NiCp2 adsorbed on fluorinated monoclinic HfO2(-111), with 18.3 F per nm², coverage 0.76 per nm², intact | ωB97M-V//r²SCAN+rVV10 (remark: not checked against measurements; the surface is metastable, as it has a lower form; a bond of the surface opens) | energy of adsorption, negative when adsorption is favorable -0.70 eV
RuAl(110) (clean surface), Mg atom (bonded to 4 C, and to 2 Ru of the surface) of intact adsorbed MgCp2, coverage 1.00 per nm² | r²SCAN on r²SCAN+rVV10 geometries (remark: partly dissociated, with a bond stretched by over 18%; at best metastable, as a reacted form is lower) | ground-state partial charge on Mg from Bader analysis 1.59 e | Bader charge of Mg with the core hole (hole charge included) 1.51 e | number of electrons gained by the adsorbate on core-hole formation from Bader analysis, which overestimates the charge transfer 1.08
amorphous SiO2 with 4.1×10¹⁴ OH/cm², reaction O-[C8H11O2Si]* + Hf(NMe2)4 → O-Hf(NMe2)3* + [C8H11O2Si]NMe2 (Hf(NMe2)4 = tetrakis(dimethylamido)hafnium) at a full inhibitor layer of trimethoxy(phenyl)silane (bound by SiPh(OMe)3 + H* → SiC8H11O2* + CH4O; 2.1 per nm²), less one molecule per cell,, 1.45 nm² cell | rev-vdW-DF2//r²SCAN+rVV10 (remark: not checked against measurements; one patch of a glass that a learned potential made; the reference layer relaxed to a lower form; the slab has a lower form) | E(adsorbed products) − E(separated reactants) -0.23 eV | net reaction energy with reactants and products at infinite separation -0.16 eV
clean Si(001)-2×1, strained by +3.0% in its plane, reaction 2 Sb (top layer) → Sb2(g) + a dimer vacancy (desorption of a group V dimer) at the two atoms of one dimer (bare Sb and bare Sb), 2.51 nm² cell | r²SCAN+rVV10 | zero-point vibrational contribution to the energy of reaction to the separated products -0.06 eV
gas-phase electron-impact dissociative ionization WHF2 + e⁻ → F⁺ + WHF + 2e⁻ | PBE0-D3(BJ)//ωB97X-D3(BJ) (remark: not checked against measurements; a ground state's spin is unsure) | thermochemical threshold at 0 K 23.18 eV
reduced-density amorphous InGaZnO4 (ρ = 5.24 g cm⁻³), O atom (bonded to 1 In, 1 Ga and 1 Zn; 2.94 Å from the defect) at an O vacancy holding one H (charge +1; as H on metal; the missing O was bonded to 1 In, 1 Ga and 1 Zn; nearest metals Zn at 1.9 Å, In at 2.2 Å, Zn at 2.7 Å, Ga at 2.9 Å and In at 3.2 Å) | DFT-r2SCAN (remark: not checked against measurements; a learned potential made the glass; without the cell's charged background, about 0.2 eV higher per unit of positive charge; with the core hole its sign may differ) | initial-state O 1s core-level binding energy shift relative to the O average in the defect-free film 0.32 eV | initial-state oxygen 1s core-electron binding energy minus that of the same atom without the defect 0.02 eV
the reaction cyclo[C(CHC)CCCHCHCH]* → CCHCHCHC(C)CHC* on Ru(10-11) | rev-vdW-DF2 (remark: this method missed its lab check; the barrier may be far too high, as the path may not begin at the reactant's lowest pose) | reaction barrier measured from the adsorbed reactant 1.23 eV
BCl2(NCO) → BCl2 + NCO (gas phase) | r²SCAN-D4//ωB97X-D3(BJ) (remark: not checked against measurements) | bond dissociation energy at 0 K 5.45 eV
HfMoP (space group #189), r2SCAN structure | PBEsol + Boltzmann transport with a constant relaxation time (remark: the same calculation in r2SCAN missed its lab check on Hall coefficients for a constant mean free path; the mean Hall coefficient's sign depends on the scattering that is assumed; so anisotropic that a polycrystal's value can lie far from the mean) | weak-field ordinary Hall coefficient at 295 K with the magnetic field along the a axis 1.64 ×10⁻¹⁰ m³/C | low-field ordinary Hall coefficient R_H at 295 K for B ∥ c -7.27 ×10⁻¹⁰ m³/C | orientationally averaged weak-field ordinary Hall coefficient at 295 K -1.33 ×10⁻¹⁰ m³/C
zinc-blende GaAs (space group F-43m), Ru on Ga's site, net spin 1 μB at charge 0 and 2 μB at charge -1 | DFT-r2SCAN (remark: the spin is unsure; such energies were too low in their lab check) | vertical photoionisation energy for electron release from charge state -1 0.15 eV | E_em for hole capture at q = -1 (vertical, if radiative) 0.80 eV
amorphous phase of In-Ga-Zn-O with 1:3:2 cation stoichiometry, O atom (bonded to 1 In, 1 Ga and 1 Zn; 3.49 Å from the defect) at interstitial H (charge -1; as a hydroxyl; nearest metals Ga at 2.4 Å, Zn at 2.5 Å, Zn at 2.5 Å, Zn at 2.7 Å and Ga at 2.7 Å) | HSE06 on r²SCAN geometries (remark: such values missed their lab check; a learned potential made the glass; metals trap two of the electrons, and in HSE06 such forms are almost never as stable as charge +1; includes a lasting rearrangement of the glass) | C_Q(¹⁷O) 3.05 MHz
gas-phase dissociative ionization e⁻ + SnH3(SMe) → SnH3⁺ + SMe + 2 e⁻ | PBE0-D3(BJ)//ωB97X-D3(BJ) (remark: not checked against measurements) | thermochemical threshold at 0 K 10.48 eV
SiBCN glass (H atomic fraction 8%, model stoichiometry Si28B24N54C8H10), reaction B-N + NH3 → B-NH2 + H-N of one molecule with one B-N bond, at one 1.45 Å bond picked as typical, with the attacked B bonded to 2 N and 1 C, and the leaving N to 1 B and 2 Si at angles of 104° and 116° to the bond | transition-state theory on r²SCAN+rVV10 (remark: not checked against measurements; the glass is a bond-switching model; other bonds change too; includes the molecule's move from another atom, where it may react more easily; the attacked bond doesn't fully break; no tunnelling or back reaction) | log10(A/s⁻¹) at 25 °C (ZPE term included in A) 15.6 | log10(A/s⁻¹) at 400 °C (ZPE term included in A) 14.2 | log10(A/s⁻¹) at 900 °C (ZPE term included in A) 13.9
rutile TiO2 with 2 Pb for Ti and 2 O vacancies in 8 formula units, lowest arrangement found, stress-free, space group Cm | DFT-PBEsol (remark: not checked against measurements; the rutile cell is probably only metastable; the rutile cell is partly reconstructed) | calculated band gap 2.06 eV
c-[CH(O)CHCHCHCHCHCHCH]* + O* → c-[C(O)CHCHCHCHCHCHCH]* + OH* on Cu(111) | harmonic transition-state theory on r²SCAN+rVV10//rev-vdW-DF2 (remark: the same calculation in rev-vdW-DF2 missed its lab check on barriers) | log10 of the forward rate constant in s⁻¹ at 200 °C, per site at unit coverages 0.4 | log10 of the forward rate constant in s⁻¹ at 300 °C, per site at unit coverages 2.7 | log10 of the forward rate constant in s⁻¹ at 400 °C, per site at unit coverages 4.3 | common logarithm of the rate constant of the back reaction in s⁻¹ per site, at 300 °C and unit coverages -8.6
loss of one H atom from adsorbed CH2CHCCH to the Mo(321) surface, leaving CH2CHCC* and H* | harmonic transition-state theory on RPBE//rev-vdW-DF2 | decadic logarithm of the forward rate coefficient in s⁻¹ at 200 °C 4.6 | decadic logarithm of the forward rate coefficient in s⁻¹ at 300 °C 6.1 | decadic logarithm of the forward rate coefficient in s⁻¹ at 400 °C 7.2 | common logarithm of the rate constant of the back reaction in s⁻¹ per site, at 300 °C and unit coverages 3.8 | log₁₀ of the surface reaction probability per collision from the gas phase at 300 °C 0.0
the aqueous equilibrium [La(H2O)9]³⁺ ⇌ [La(OH)(H2O)7]²⁺ + H2O + H⁺ | PBE0-D3(BJ)/SMD//B3LYP-D4 with 12 explicit outer waters (remark: the same calculation in ωB97M-V/SMD missed its lab check; the method's mean absolute error on like measurements is 2.2 log units) | acid dissociation constant (pKa) at 25 °C 6.7
wurtzite OZn (space group #186), pair made of a lithium atom occupying a zinc lattice site and a copper atom occupying a zinc lattice site (LiZn–CuZn), in its lowest form at each charge | DFT-HSE06 (remark: not checked against measurements) | ΔE^f (q = -1, E_F = E_v, hydrostatic, ΔV/V_0 = -1.5%) -53 meV | ΔE^f (q = -1, E_F = E_v, hydrostatic, ΔV/V_0 = +1.5%) 42 meV | formation enthalpy change of the defect in charge state -1 with -2% equibiaxial strain in the (001) plane, Fermi energy at the valence-band edge -105 meV | formation enthalpy change of the defect in charge state -1 with +2% equibiaxial strain in the (001) plane, Fermi energy at the valence-band edge 27 meV | formation enthalpy change of the defect in charge state -1 with uniaxial loading along [100] to -1% strain, preferred orientation, Fermi energy at the valence-band edge -27 meV | formation enthalpy change of the defect in charge state -1 with uniaxial loading along [100] to +1% strain, preferred orientation, Fermi energy at the valence-band edge -13 meV
amorphous phase of In-Ga-Zn-O with 2:1:1 cation stoichiometry, O atom (bonded to 1 In, 1 Ga and 2 Zn; 2.81 Å from the defect) at interstitial H (charge -1; as a hydroxyl; nearest metals In at 2.6 Å, Zn at 2.6 Å, In at 2.6 Å, In at 2.6 Å and Zn at 2.7 Å) | HSE06 on r²SCAN geometries (remark: such values missed their lab check; a learned potential made the glass; it may ionize in a larger cell; metals trap two of the electrons, and in HSE06 such forms are almost never as stable as charge +1) | C_Q(¹⁷O) 2.32 MHz
bare TiN(100), O atom (bonded to C and Si, and to Ti of the surface) of intact adsorbed SiMe3(OEt), coverage 0.86 per nm² | RPBE ΔSCF on r²SCAN+rVV10 geometries (remark: its lab check passed, but had no case like this; the hole is probably overscreened in this small cell) | O 1s binding energy (referenced to the Fermi level, calibrated to one measured line) 533.86 eV
gaseous ZnCl(NSi2H6)⁻, doublet, anion of: chloro(disilylamido)zinc | ωB97X-D3(BJ) | q_Hirshfeld(Zn) 0.14 e | q_Hirshfeld(Cl) -0.46 e | Hirshfeld charge on the disilylamido ligand -0.68 e | unpaired spin population on zinc from Hirshfeld analysis 0.77 | unpaired spin population on chlorine from Hirshfeld analysis 0.08 | Hirshfeld spin population on the disilylamido ligand 0.14
reaction CuCl* + Al* → AlCl* + Cu* on Al-terminated θ-CuAl2(001) precovered with 15.7 Al per nm², 1.46 nm² cell | harmonic transition-state theory on rev-vdW-DF2 (remark: this method missed its lab check on clean surfaces' barriers; the surface itself rearranges; an adsorbed state may be short-lived; it may split as it lands; the barrier may be too low, as DFT didn't follow the whole path; only an estimate, as no saddle converged) | log10 of the forward rate constant in s⁻¹ at 200 °C, per site at unit coverages 9.1 | log10 of the forward rate constant in s⁻¹ at 300 °C, per site at unit coverages 9.7 | log10 of the forward rate constant in s⁻¹ at 400 °C, per site at unit coverages 10.2
gas-phase dissociative electron attachment e⁻ + SiH2(NHMe2) → SiH(NHMe2)⁻ (as loosely held pieces) + H | PBE0-D3(BJ)//ωB97X-D3(BJ) (remark: not checked against measurements) | thermochemical threshold at 0 K 2.93 eV
interstitially incorporated O2 molecule in amorphous indium-zinc oxide (In:Zn molar ratio of 5:1), at a site beside a void where it rests at charge 0 as a triplet O2 molecule, with O bonded to no metal, and O bonded to no metal, Fermi level at the conduction band minimum, against O2 gas | HSE06 (relaxed in HSE06) (remark: a learned potential made the glass; not checked against measurements, and a related check on crystals missed; without dispersion; one site in one model) | defect formation energy E^f[X^q] for q = 0 1.20 eV | defect formation energy E^f[X^q] for q = -2 0.28 eV
2H-WSe2 (space group P63/mmc), F on Se's site | r²SCAN+rVV10 with HSE06 band edges (remark: this method missed its lab check) | (+1/0) CTL above the VBM 0.85 eV | (+1/0) CTL below the CBM 0.65 eV | (0/−1) CTL above the VBM 1.35 eV | (0/−1) CTL below the CBM 0.15 eV
gaseous PdCp(OH), name: (cyclopentadienyl)(hydroxo)palladium | PBE0-D3(BJ)//ωB97X-D3(BJ) (remark: a ground state's spin is unsure) | relative electronic energy of the singlet (triplet = 0) 0.16 eV
the gas-phase dissociation Hf(SiMe3)(OMe)3 → Hf(OMe)3 + SiMe3 | B2GP-PLYP-D3(BJ)//ωB97X-D3(BJ) (remark: not checked against measurements) | bond dissociation energy at 0 K 2.87 eV
an O vacancy with added N near the interface of HfO2 on Si(001), 0.3 Å into the amorphous HfO2 from interface 1, the upper (001) face of Si against HfO2 | HISS (remark: one site in one model; includes a wider rearrangement of the stack; the same calculation in HSE06 missed its lab check) | energy of the +1/-1 charge transition level above the valence-band maximum of silicon 0.83 eV
gas-phase ligand exchange Ir(MeCp)(cod) + Al(CH3)3 → Ir(CH3)(cod) + Al(MeCp)(CH3)2, cod: 1,5-cyclooctadiene | transition-state theory with Eckart tunneling on ωB97M-V//ωB97X-D3(BJ) (remark: not checked against measurements; in ωB97M-V at 300 °C it's limited by the products' separation, so only an upper bound; part of the path wasn't followed, so the barrier may be higher) | log10 of the fraction of collisions leading to reaction at 100 °C (high-pressure limit) -24.6 | log10 of the fraction of collisions leading to reaction at 200 °C (high-pressure limit) -19.2 | log10 of the fraction of collisions leading to reaction at 300 °C (high-pressure limit) -15.6 | log10 of the fraction of collisions leading to reaction at 400 °C (high-pressure limit) -13.1
CH3CH(CH2)CH3(ads) → CH3C(CH2)CH3(ads) + H(ads) on RhAl(110) with mixed Al/Rh termination | harmonic transition-state theory on RPBE//rev-vdW-DF2 | decadic logarithm of the forward rate coefficient in s⁻¹ at 200 °C 7.1 | decadic logarithm of the forward rate coefficient in s⁻¹ at 300 °C 8.1 | decadic logarithm of the forward rate coefficient in s⁻¹ at 400 °C 8.8 | common logarithm of the rate constant of the back reaction in s⁻¹ per site, at 300 °C and unit coverages 5.9
gas-phase dissociative electron attachment e⁻ + PCl2(NEtMe) → PCl(NEtMe) + Cl⁻ | CCSD(T)//ωB97X-D3(BJ) (remark: not checked against measurements) | thermochemical threshold at 0 K -0.04 eV
2H-MoS2, interstitial phosphorus atom (P_i) | DD-RSH-CAM (remark: a lower state may be missing; this method missed its lab check on levels) | PL band width W(300 K) for electron capture by the 0 state 0.17 eV